Calculated properties

Within HSE06, a Si atom (bonded to 4 Si at 2.35 to 2.36 Å; 9.0 Å into the Si from the interface) in a stack of SiO2 on Si(001) (model 4) (remark: one small model of the interface) is found to have a q_IAO(Si) in the ground state of 0.00 e.